* ScRuGa (space group Imma): DFT (LDA) density of states within about 0.4 eV of the Fermi level 0.749 states/eV per atom
* V2CoNiSi2 (space group P-3m1), 2 + 2 superlattice: DFT (r2SCAN) density of states within about 0.4 eV of the Fermi level 0.879 states/eV per atom
* Cu3Li (space group Pm-3m): DFT (r2SCAN) density of states within about 0.4 eV of the Fermi level 0.286 states/eV per atom
* ZrScCu2Si2 (space group P21/m), superlattice with a 1 + 1 repeat: vdW-DF-cx density of states within about 0.4 eV of the Fermi level 0.468 states/eV per atom
* FeCo2Ir2ZnGa2 (space group P4/mmm), superlattice with a 2 + 2 repeat: DFT (r2SCAN) density of states within about 0.4 eV of the Fermi level 0.449 states/eV per atom, spin polarisation near the Fermi level -23.97 %, shear modulus (Hill average) 98.96 GPa, Young's modulus (Hill average) 256.5 GPa, elastic constant C11 368.1 GPa, elastic constant C12 109.2 GPa
* W4BC (space group P2/c), superlattice with a 1 + 1 repeat: MS2 density of states within about 0.4 eV of the Fermi level 0.436 states/eV per atom
* δ-Pd2Al3: r2SCAN+rVV10 density of states within about 0.4 eV of the Fermi level 0.220 states/eV per atom
* LaAg2Al2 (space group I4/mmm): hybrid DFT (HSE06) density of states within about 0.4 eV of the Fermi level 0.487 states/eV per atom
* Pt2B (space group P63/mmc): AM05 density of states within about 0.4 eV of the Fermi level 0.526 states/eV per atom
* TaNbCrMoC2 (space group P3m1), superlattice with a 1 + 1 repeat: DFT (PBEsol) density of states within about 0.4 eV of the Fermi level 0.454 states/eV per atom
* Sc2Al (space group P63/mmc): DFT (PBEsol) density of states within about 0.4 eV of the Fermi level 1.133 states/eV per atom
* Ba2ScBiN6 (space group P4/mmm), 2 + 2 superlattice: r2SCAN+SOC density of states within about 0.4 eV of the Fermi level 1.008 states/eV per atom
* Ba2Pt2InSnGe4 (space group P4mm), 1 + 1 superlattice: DFT (r2SCAN) density of states within about 0.4 eV of the Fermi level 0.347 states/eV per atom
* Mn4Fe2AlGa (space group Pmmm), 2 + 2 superlattice: hybrid DFT (HSE06) density of states within about 0.4 eV of the Fermi level 0.403 states/eV per atom, spin polarisation near the Fermi level -36.15 %, largest spin moment on one atom 3.543 μB
* Ti3Sb (space group Cmcm): DFT (PBEsol) density of states within about 0.4 eV of the Fermi level 1.113 states/eV per atom
* MgSnSe2 (space group P4/mmm), 1 + 1 superlattice: hybrid DFT (HSE06) density of states within about 0.4 eV of the Fermi level 0.054 states/eV per atom